First-principles data

According to GW (G0W0@PBE), trigonal AsGa2P in P3m1, No. 156 has a calculated smallest direct gap of 1.188 eV. Experiment gives GaP0.5As0.5 (alloy, F-43m) a smallest direct gap of 2.04 eV (polycrystal, 1e+17 carriers per cm³, 300 K, electroreflectance).
At the PBEsol level, Na2SiO3 in Cmc21 (+2% biaxial strain in the (010) plane, other dimensions held) shows a calculated smallest direct gap of 4.002 eV.
According to LDA, cubic Cl6CsPtRb in F-43m, No. 216 (at 1.5 GPa) has a calculated smallest direct gap of 1.357 eV.
At the HSE06@PBE level, trigonal HgPbTe2 in P3m1, No. 156 shows a calculated smallest direct gap of 1.097 eV.